KInP2S7 (C2, No. 5), ε_biax = -2.25% in the (001) plane; DFT (r2SCAN); elastic strain energy 5.527 meV/atom; average in-plane normal stress (+ tensile, − compressive) -1.536 GPa
rutile WO2 (P42/mnm, No. 136); DFT (r2SCAN); lowest zone-center optical phonon frequency (negative if imaginary) 132.4 1/cm